Computed values

crystal & symmetry & case & method & result \\
\hline
ZrCuSiAs & P4/nmm & (100) surface, 3.7 Å film & DFT (PBE) & avg. NN distance r$_{NN}$ 2.487 Å; slab thickness between the outermost nuclei 2.995 Å; shortest interatomic distance 2.388 Å \\
W2Ni & I4/mmm & (001) surface, 8.3 Å film & DFT (PBEsol) & avg. NN distance r$_{NN}$ 2.454 Å; slab thickness between the outermost nuclei 6.433 Å; shortest interatomic distance 2.450 Å \\
delafossite CuRhO$_{2}$(10$\bar{1}$0) & R$\bar{3}$m, rhombohedral & 4.4 Å slab & DFT (PBEsol) & avg. NN distance r$_{NN}$ 1.839 Å; slab thickness between the outermost nuclei 3.259 Å; shortest interatomic distance 1.752 Å \\
ZrTiSi2 & - & (100) film, about 8 Å thick (on the ordered crystal's own axes), with Hf for the outermost Ti & DFT (PBE) & avg. NN distance r$_{NN}$ 2.528 Å; vertical distance between the top and bottom atoms 5.794 Å; substituent–host nearest-neighbor distance in the film 2.609 Å \\